Simulation summary

crystal, space group, theory, result
Rb2TlNpF8, I-4m2, r²SCAN+U, volume magnetization μ0M 0.10 T
triclinic CoFeO8P2, P1, r²SCAN+U, volume magnetization μ0M 0.028 T
triclinic AsO12Pu3Rb2, P-1, r²SCAN+U, volume magnetization μ0M 0.26 T
Cu6TaO8, F222, r²SCAN+U, volume magnetization μ0M 0.062 T; Fermi-level spin polarization -36 %
hexagonal EuO7Rb3Si2, P63/mmc, r2SCAN meta-GGA, volume magnetization μ0M 0.32 T
tetragonal AlMg2Sc3, P4/mmm, r2SCAN meta-GGA, volume magnetization μ0M 0.050 T; Fermi-level spin polarization -2 %
hexagonal MnSe2Zr6, P-62m, r2SCAN meta-GGA, volume magnetization μ0M 0.13 T; Fermi-level spin polarization -12 %
triclinic Li5O12Ti2V5, P1, r²SCAN+U, volume magnetization μ0M 0.11 T
tetragonal Ni5Pt4, I4/mmm, r2SCAN meta-GGA, volume magnetization μ0M 0.57 T; Fermi-level spin polarization -65 %
monoclinic Cu2F7Fr2, C2/m, r2SCAN meta-GGA, volume magnetization μ0M 0.059 T
cubic CoNiSc2, Fm-3m, r2SCAN meta-GGA, volume magnetization μ0M 0.20 T; Fermi-level spin polarization 73 %
orthorhombic CuGa5Ti6, Cmmm, r2SCAN meta-GGA, volume magnetization μ0M 0.083 T; Fermi-level spin polarization 0.0 %
cubic Cu3Fe4O12Yb, Im-3, r²SCAN+U, volume magnetization μ0M 0.058 T; Fermi-level spin polarization -59 %
monoclinic F6Na2V, C2/m, r²SCAN+U, volume magnetization μ0M 0.10 T
tetragonal Au3GePd12, P4/mmm, r2SCAN meta-GGA, volume magnetization μ0M 0.021 T; Fermi-level spin polarization -8 %
orthorhombic F11Pu2Th, Ibam, r²SCAN+U, volume magnetization μ0M 0.42 T; Fermi-level spin polarization 100 %
Ag2TiV2Te6, C2/m, r²SCAN+rVV10, volume magnetization μ0M 0.18 T; Fermi-level spin polarization 62 %
U2AsN2, P-3m1, r2SCAN meta-GGA, volume magnetization μ0M 0.40 T; Fermi-level spin polarization 100 %
monoclinic Ba2O6PuRb, P21/c, r2SCAN meta-GGA, volume magnetization μ0M 0.063 T
orthorhombic S2Ta, Fmm2, r²SCAN+rVV10, volume magnetization μ0M 0.13 T; Fermi-level spin polarization -53 %
rhombohedral AmCsTe2, R-3m, r²SCAN+rVV10, volume magnetization μ0M 0.43 T; Fermi-level spin polarization 100 %
tetragonal Cu2Sc3Zr, P4mm, r2SCAN meta-GGA, volume magnetization μ0M 0.15 T; Fermi-level spin polarization 32 %
Mo3Cr3Ge2, Pmm2, r2SCAN meta-GGA, volume magnetization μ0M 0.099 T; Fermi-level spin polarization 21 %
monoclinic CuO6Se2Zn, P21/c, r²SCAN+U, volume magnetization μ0M 0.10 T